DFT results

r2SCAN gives a (111)-oriented NiCo3 surface (space group Pm-3m) (8.0 Å thin film) a density of states within about 0.2 eV of the Fermi energy of 0.878 states/eV per atom and a maximum local spin moment of 2.017 μB.
r2SCAN gives Mn2CaBaO5 (space group P4/mmm) (remark: not the ground state) a density of states within about 0.4 eV of the Fermi energy of 0.172 states/eV per atom, a spin polarisation of the electronic states near the Fermi level of 99.41 % and a maximum local spin moment of 3.454 μB.
HSE06@PBE predicts that substitutional lead on the lithium site (6-fold site) in Li4NCl (space group C2/m) (-1.5% biaxial strain in the (10-10) plane (indexed on the ordered cell), 1 in 16) has a calculated energy separation between the highest filled and lowest empty states of 0.843 eV, a total spin magnetic moment of the cell of 1 μB and a maximum local spin moment of 0.116 μB.
PBEsol+D3(BJ) gives substitutional magnesium on the sodium site in sodium metagallate (space group I-42d) (on 1 of 8 sublattice sites) a substitution energy E_sub of 0.02 eV.
PBEsol predicts that ZnCuLa2Si2 (space group P-6m2) has a minimum optical phonon frequency ω_min at the Γ point (imaginary modes negative) of 91.63 cm^-1.
r2SCAN gives a (110)-oriented FeMn2As surface (space group F-43m) (4.0 Å thin film) a density of states within about 0.2 eV of the Fermi energy of 0.689 states/eV per atom, a spin polarisation of the electronic states near the Fermi level of -12.84 % and a maximum local spin moment of 3.946 μB.
LDA (VWN) predicts that Mo5NbTi2 (space group I4/mmm) (remark: doubtful: it includes the strain energy of another functional's geometry) has a Ti3Mo5–Nb3Mo5 mixing energy (Im-3m endmembers as reference) of -4.884 meV/atom.
HSE06 gives a (110)-oriented Bi2Sn2Au3 surface (space group C2/m) (8.1 Å thin film) an E_vac − EF of 4.14 eV.
HSE12 gives a (11-20)-oriented AgNa4Cl5 surface (space group R-3m) (7.9 Å thin film) a calculated band-gap energy of 4.76 eV.
r2SCAN gives substitutional manganese on the iron site in Fe3Te8 (space group R-3) (on 1 of 9 sublattice sites) a density of states within about 0.4 eV of the Fermi energy of 0.404 states/eV per atom, a total spin magnetic moment of the cell of 14.97 μB and a maximum local spin moment of 4.088 μB.
LDA gives substitutional gold on the platinum site in AlPtCoTi (space group R3m) (on 1 of 8 sublattice sites) (remark: doubtful) a total spin magnetic moment of the cell of 0.017 μB and a maximum local spin moment of 0.975 μB.
mBEEF predicts that a neutral oxygen interstitial defect in Au6SrBa2 (space group P-31m) (27-site supercell) (remark: doubtful: the average over energy may be far from the value at the Fermi level itself, and can even change the other way) has a density of states within about 0.4 eV of the Fermi energy of 0.267 states/eV per atom.
HSE06+D3(BJ) gives a sheet of HfSeTe (space group C2/m) (3 layers) a calculated minimum direct band gap of 0.637 eV.
r2SCAN gives strontium hafnium oxide (space group P4/mbm) a median optical transition energy of 9.517 eV.
r²SCAN+SOC predicts that a (010)-oriented Mo5Sc surface (space group Cmmm) (9.6 Å thin film) has an E_surf of 4.17 J/m^2.
r2SCAN predicts that substitutional phosphorus on the sulfur site in spinel cadmium thiochromite (12.5% P doping) has a total spin magnetic moment of the cell of 11.02 μB and a maximum local spin moment of 3.055 μB.